First-principles data

* Nb₃Mo₃CN₅ (space group P3m1), neutral vacancy on the Nb sublattice (site 3 of 3), 48-atom cell, μ_i = μ_i(pure element): DFT-PBEsol E_f 1.46 eV